Computed values

DFT-r2SCAN gives L21 InMnPd<sub>2</sub>(111) surface (outermost layer Mn, subsurface Pd and, on the other side, outermost layer Pd, subsurface In) a mean surface excess energy per unit area of 1.40 J/m^2 and a directionally averaged mean tensile surface stress f of 0.6 N/m. DFT-r2SCAN predicts that tetragonal Sc<sub>3</sub>Ba<sub>4</sub>O<sub>10</sub>(103) surface (I4/mmm) (outermost layer O, subsurface O, ScO and Ba and, on the other side, outermost layer O, subsurface ScO and Ba) has a mean surface excess energy per unit area of 0.93 J/m^2 and a directionally averaged mean tensile surface stress f of 0.3 N/m.